Computed values

Rh (Fm-3m), foreign Mn atom on the (111) crystal face, Mn dopant occupying a surface Rh lattice site in the middle of the terrace, one dopant per 8.0 Å step length, non-reconstructed (332) vicinal slab, 12.3 Å terraces, close-packed B-step with a triangular microfacet | PBEsol | perpendicular distance d⊥ above the bulk-terminated terrace 0.00 angstrom | shortest manganese-rhodium distance 2.65 angstrom
Co (Fm-3m), adsorbed atomic N on the (111) surface, unreconstructed, with the B step (close-packed, with a triangular microfacet), on the vicinal (332) surface with terraces 11.3 Å wide, one N per 7.3 Å of step, with N in the terrace's middle, in an fcc hollow, bonded to 3 Co of the terrace | PBEsol | perpendicular distance d⊥ above the bulk-terminated terrace 1.05 angstrom | shortest nitrogen-cobalt distance 1.75 angstrom
Cu (Fm-3m), Si atom adsorption on the (111) surface, vicinal (332) face without reconstruction, 11.7 Å terraces separated by close-packed B ledges (triangular microfacets), one silicon atom per 7.6 Å of ledge, Si sitting at the centre of the terrace and bonding to 3 of its Cu atoms | PBEsol | perpendicular distance d⊥ above the bulk-terminated terrace 1.62 angstrom | shortest silicon-copper distance 2.23 angstrom
Ir (Fm-3m), foreign Ru atom on the (111) crystal face, stepped (332) slab, no reconstruction, step type: B (close-packed, triangular microfacet), terrace width: 12.5 Å, coverage: 1 Ru per 8.1 Å of step, adatom site: terrace hcp | PBEsol | perpendicular distance d⊥ above the bulk-terminated terrace 1.64 angstrom | shortest ruthenium-iridium distance 2.38 angstrom